Computed values

Ti3In3Al2 (P-62m)
functional: DFT (r2SCAN)
density of states within about 0.2 eV of the Fermi level: 0.800 states/eV per atom

L12 Au3Cu, -4.5% axial strain in the [111] direction
functional: r2SCAN+D3(BJ)
remark: doubtful
density of states within about 0.2 eV of the Fermi level: 0.278 states/eV per atom
mean Fermi velocity: 9.768 10⁵ m/s
energy relative to the unstrained cell: 12.88 meV/atom

TaF2Cl2 (P2/c), at 4.5 GPa
functional: rVV10
density of states within about 0.2 eV of the Fermi level: 0.455 states/eV per atom

LaAuGa6 (P4/mmm), +2% biaxial strain in (100), no Poisson relaxation
functional: hybrid DFT (HSE06)
density of states within about 0.2 eV of the Fermi level: 0.195 states/eV per atom
energy relative to the unstrained cell: 8.688 meV/atom
mean in-plane stress, positive in tension: 3.358 GPa

TaIr2Cu (I4/mmm)
functional: DFT (PBEsol)
density of states within about 0.2 eV of the Fermi level: 0.545 states/eV per atom
mean Fermi velocity: 5.314 10⁵ m/s
shear modulus (Hill average): 116.8 GPa
Young's modulus (Hill average): 309.2 GPa
elastic constant C11: 391.9 GPa
elastic constant C12: 209.1 GPa

InAl3As3N (Pm)
functional: DFT (r2SCAN)
density of states within about 0.2 eV of the Fermi level: 0.071 states/eV per atom

HfTa3C2N2 (P3m1)
functional: r2SCAN-L
density of states within about 0.2 eV of the Fermi level: 0.395 states/eV per atom

As2O2Te (I4/mmm)
functional: HISS
density of states within about 0.2 eV of the Fermi level: 0.088 states/eV per atom

Zr3Al (Pmmn)
functional: DFT (r2SCAN)
remark: doubtful: the average over energy may be far from the value at the Fermi level itself, and can even change the other way
density of states within about 0.2 eV of the Fermi level: 0.822 states/eV per atom

Sc3Cu3SiGe2 (P-62m)
functional: DFT (PBEsol)
density of states within about 0.2 eV of the Fermi level: 0.179 states/eV per atom
shear modulus (Hill average): 80.22 GPa
Young's modulus (Hill average): 196.9 GPa
elastic constant C11: 209.3 GPa
elastic constant C12: 64.26 GPa
elastic constant C13: 80.06 GPa

Y3Co2Ga (P4/mmm)
functional: HLE17
density of states within about 0.2 eV of the Fermi level: 0.538 states/eV per atom
spin polarisation near the Fermi level: -4.88 %
largest spin moment on one atom: 1.532 μB

CaRhCoP2 (I-4m2), [110]–[001] shear strain: +1.5%
functional: DFT (r2SCAN)
density of states within about 0.2 eV of the Fermi level: 0.448 states/eV per atom
spin polarisation near the Fermi level: 24.92 %
largest spin moment on one atom: 1.107 μB
energy relative to the unstrained cell: 0.912 meV/atom
shear stress: 1.308 GPa

BaAg3Ga (I4mm)
functional: PBEsol+U
density of states within about 0.2 eV of the Fermi level: 0.514 states/eV per atom

Hf2GeN (P6_3/mmc)
functional: DFT (PBEsol)
density of states within about 0.2 eV of the Fermi level: 0.350 states/eV per atom
shear modulus (Hill average): 95.29 GPa
Young's modulus (Hill average): 243.4 GPa
elastic constant C11: 274.1 GPa
elastic constant C12: 108.0 GPa
elastic constant C13: 147.4 GPa

Ca2RhPt3 (R-3m), +4.5% shear strain between [1-100] and [0001]
functional: r2SCAN+rVV10
density of states within about 0.2 eV of the Fermi level: 0.389 states/eV per atom

HfWN2 (P-6m2)
functional: r2SCAN+SOC
density of states within about 0.2 eV of the Fermi level: 0.389 states/eV per atom
mean Fermi velocity: 5.922 10⁵ m/s

Pt3Ni2Au (P4/mmm), under 7.5 GPa
functional: PBEsol+SOC
density of states within about 0.2 eV of the Fermi level: 1.317 states/eV per atom
largest spin moment on one atom: 0.529 μB
largest orbital moment on one atom, in size: 0.065 μB

NaLiSe2 (P-6m2)
functional: DFT (r2SCAN)
density of states within about 0.2 eV of the Fermi level: 0.117 states/eV per atom

MnIn2 (P4/mmm)
functional: hybrid DFT (HSE06)
density of states within about 0.2 eV of the Fermi level: 0.412 states/eV per atom
spin polarisation near the Fermi level: -16.33 %
largest spin moment on one atom: 4.208 μB

Zr3SeTe5 (P3m1)
functional: r2SCAN+D3(BJ)
density of states within about 0.2 eV of the Fermi level: 0.203 states/eV per atom

TiNi5P (P4/mmm)
functional: HISS
density of states within about 0.2 eV of the Fermi level: 0.306 states/eV per atom

AuCuIn4 (P4/mmm)
functional: hybrid DFT (HSE06)
density of states within about 0.2 eV of the Fermi level: 0.296 states/eV per atom

TiHg (P4/nmm)
functional: WC
remark: doubtful
density of states within about 0.2 eV of the Fermi level: 0.830 states/eV per atom
mean Fermi velocity: 3.389 10⁵ m/s

Ba2TiMnSe6 (P-3m1), +2.25% biaxial strain in (0001), no Poisson relaxation
functional: DFT-LDA
remark: not the ground state
density of states within about 0.2 eV of the Fermi level: 0.327 states/eV per atom
spin polarisation near the Fermi level: -3.94 %
largest spin moment on one atom: 2.710 μB

FePdCu2 (P4mm), uniaxial ε_[100] = +2%, ε⊥ = 0
functional: DFT (PBEsol)
density of states within about 0.2 eV of the Fermi level: 0.615 states/eV per atom
mean Fermi velocity: 4.216 10⁵ m/s
spin polarisation near the Fermi level: -43.63 %
largest spin moment on one atom: 2.790 μB
energy relative to the unstrained cell: 4.180 meV/atom
uniaxial stress, positive in tension: 5.074 GPa

Co2ZnSi2 (P4/mbm)
functional: hybrid DFT (HSE06)
density of states within about 0.2 eV of the Fermi level: 0.209 states/eV per atom

BaMnAs (P4/nmm)
functional: DFT-LDA
density of states within about 0.2 eV of the Fermi level: 0.710 states/eV per atom
spin polarisation near the Fermi level: -25.07 %
largest spin moment on one atom: 1.740 μB

CrB-type YGe, (001) in-plane biaxial strain of -1.6%
functional: hybrid DFT (HSE06)
density of states within about 0.2 eV of the Fermi level: 0.411 states/eV per atom
mean Fermi velocity: 5.579 10⁵ m/s
energy relative to the unstrained cell: 7.245 meV/atom
mean in-plane stress, positive in tension: -3.321 GPa

MgScYAl (F-43m)
functional: DFT-LDA
density of states within about 0.2 eV of the Fermi level: 0.614 states/eV per atom
mean Fermi velocity: 3.180 10⁵ m/s
shear modulus (Hill average): 41.56 GPa
Young's modulus (Hill average): 103.2 GPa
elastic constant C11: 91.12 GPa
elastic constant C12: 54.29 GPa

kotulskite (PdTe) (P6_3/mmc), -0.75% axial strain in the [0001] direction
functional: hybrid DFT (HSE06)
density of states within about 0.2 eV of the Fermi level: 0.391 states/eV per atom
energy relative to the unstrained cell: 0.420 meV/atom
uniaxial stress, positive in tension: -0.868 GPa

TiPt2S3Se3 (P3m1), (0001) in-plane biaxial strain of -3%
functional: optB88-vdW
density of states within about 0.2 eV of the Fermi level: 0.112 states/eV per atom
energy relative to the unstrained cell: 18.76 meV/atom
mean in-plane stress, positive in tension: -4.786 GPa

NiPt5Fe2 (I4/mmm), -3.6% biaxial strain in the (001) plane
functional: PBEsol+SOC
density of states within about 0.2 eV of the Fermi level: 1.069 states/eV per atom
largest spin moment on one atom: 3.080 μB
largest orbital moment on one atom, in size: 0.081 μB